crystal; space group; theory; result
orthorhombic La₃Sb₂Se; Immm, #71; r²SCAN+rVV10; "free-carrier plasma frequency 3.37 eV; square root of the mean-square Fermi velocity 6.48 ×10⁵ m/s; resistivity–mean free path product (ρλ) 28.4 ×10⁻¹⁶ Ω m²; minimum plasma energy ħω_p 3.23 eV; Drude plasma energy (maximum over directions) 3.52 eV; product of bulk resistivity and mean free path (ρ_0λ) along the optimal axis 26.6 ×10⁻¹⁶ Ω m²"
monoclinic Gd₂Si₄CN₆; P2₁/c, #14; r2SCAN; "second-order elastic constant C11 360 GPa; second-order elastic constant C12 95.7 GPa; second-order elastic constant C13 112 GPa; second-order elastic constant C22 256 GPa; second-order elastic constant C23 113 GPa; second-order elastic constant C33 351 GPa"